Simulation summary

one-shot HSE06 on r2SCAN+rVV10 orbitals and geometries run on Pca2_1 ZrO2 (101) slab in vacuum (8 cation layers), polar axis c, with 4 H2O taken up on each face and 1 × (H⁺ taken off on the positive face and H⁺ added on the negative face) per 37 Å² cell (remark: not checked against measurements; the bare film is only metastable) finished: change in total energy per cell when the adsorbate-free film takes up H2O (negative if stabilizing) = -9.633 eV